{"formula": "HfNbNi2Si4", "sg": "P4mm, tetragonal", "xc": "DFT (LDA)", "DOS near EF (about ±0.4 eV) [states/eV per atom]": 0.588}
{"formula": "ScAuIn5", "sg": "P4/mmm, tetragonal", "case": "Al(In) (11-fold site), substitution level 1/20", "xc": "DFT (r2SCAN)", "DOS near EF (about ±0.4 eV) [states/eV per atom]": 0.414}
{"formula": "La2PtSi2", "sg": "C2/m, monoclinic", "case": "H(i)⁰, 30-atom supercell", "xc": "rVV10", "remark": "doubtful: the average over energy may be far from the value at the Fermi level itself, and can even change the other way", "DOS near EF (about ±0.4 eV) [states/eV per atom]": 0.621}
{"formula": "Co2Ni3Al5", "sg": "P4/mmm, tetragonal", "xc": "optB88-vdW", "DOS near EF (about ±0.4 eV) [states/eV per atom]": 0.513}
{"formula": "Zr5Pb3O", "sg": "P6_3/mcm, hexagonal", "xc": "DFT (PBEsol)", "DOS near EF (about ±0.4 eV) [states/eV per atom]": 0.551}
{"formula": "Y6BiO12", "sg": "R-3, rhombohedral", "xc": "mBEEF", "DOS near EF (about ±0.4 eV) [states/eV per atom]": 0.587}
{"formula": "Zr4InGe", "sg": "P4/mcc, tetragonal", "case": "In(Zr)⁰, 24-atom supercell", "xc": "DFT (r2SCAN)", "DOS near EF (about ±0.4 eV) [states/eV per atom]": 0.736}
{"formula": "RhPdNiAl", "sg": "F-43m, cubic", "xc": "DFT (PBEsol)", "DOS near EF (about ±0.4 eV) [states/eV per atom]": 1.153, "degree of spin polarisation around EF [%]": -46.84, "largest atomic spin magnetic moment [μB]": 0.620}
{"formula": "Ca5Al4", "sg": "C2/m, monoclinic", "case": "Va(Al)⁰ (next to 2 Al), 36-atom supercell", "xc": "r2SCAN+rVV10", "DOS near EF (about ±0.4 eV) [states/eV per atom]": 0.632}
{"formula": "FePd7", "sg": "I4/mmm, tetragonal", "xc": "BEEF-vdW", "DOS near EF (about ±0.4 eV) [states/eV per atom]": 1.087, "degree of spin polarisation around EF [%]": -26.28, "largest atomic spin magnetic moment [μB]": 3.267}
{"formula": "Ni3GeS4", "sg": "I-42m, tetragonal", "case": "Sb(Ni) (site 1 of 2), substitution level 1/12", "xc": "BEEF-vdW", "DOS near EF (about ±0.4 eV) [states/eV per atom]": 0.719}
{"formula": "Y2PtZn5", "sg": "P2_1/m, monoclinic", "case": "Pt(Zn)⁰ (9-fold site), 32-atom supercell", "xc": "SOGGA11", "DOS near EF (about ±0.4 eV) [states/eV per atom]": 0.501}
{"formula": "Cu11Sb3", "sg": "Pm, monoclinic", "xc": "DFT (r2SCAN)", "DOS near EF (about ±0.4 eV) [states/eV per atom]": 0.227}
{"formula": "AuCu2GeTe4", "sg": "I-42m, tetragonal", "xc": "HISS", "DOS near EF (about ±0.4 eV) [states/eV per atom]": 0.373}
{"formula": "AgIn2", "sg": "Fm-3m", "case": "neutral In vacancy, 24-atom cell", "xc": "hybrid DFT (HSE06)", "DOS near EF (about ±0.4 eV) [states/eV per atom]": 0.321}
{"formula": "ordered PdSi0.5Ge2.5P2", "sg": "P1, triclinic", "xc": "DFT (PBEsol)", "DOS near EF (about ±0.4 eV) [states/eV per atom]": 0.149, "mixing energy relative to PdSi3P2 and PdGe3P2 in the P1 structure [meV per atom]": 15.63}
{"formula": "WRh3", "sg": "C2/m, monoclinic", "case": "N(i)⁰, 32-atom supercell", "xc": "DFT (PBEsol)", "DOS near EF (about ±0.4 eV) [states/eV per atom]": 0.758}
{"formula": "A15 Ti3Ir", "xc": "v2-sregTM", "DOS near EF (about ±0.4 eV) [states/eV per atom]": 1.311}
{"formula": "ordered Sn0.2Ge0.8", "sg": "C2/m, monoclinic", "case": "Va(Ge)⁰ (site 4 of 4), 30-atom supercell", "xc": "DFT (r2SCAN)", "DOS near EF (about ±0.4 eV) [states/eV per atom]": 0.219}
{"formula": "SrAgCuGe2", "sg": "I-4m2, tetragonal", "xc": "DFT (r2SCAN)", "DOS near EF (about ±0.4 eV) [states/eV per atom]": 0.319}
{"formula": "La6Al2O", "sg": "Fm-3m, cubic", "case": "Va(Al)⁰, 36-atom supercell", "xc": "r2SCAN+SOC", "DOS near EF (about ±0.4 eV) [states/eV per atom]": 1.072}
{"formula": "Ag5In3", "sg": "Cmmm", "xc": "DFT (PBEsol)", "DOS near EF (about ±0.4 eV) [states/eV per atom]": 0.306}
{"formula": "PdAu4Ag4", "sg": "I4/mmm", "xc": "HSEsol", "DOS near EF (about ±0.4 eV) [states/eV per atom]": 0.189}
{"formula": "Pd7SnP2Te2", "sg": "I4/mmm", "case": "Cl substituting for Te, 1 in 4", "xc": "DFT (r2SCAN)", "remark": "doubtful: the average over energy may be far from the value at the Fermi level itself, and can even change the other way", "DOS near EF (about ±0.4 eV) [states/eV per atom]": 0.383}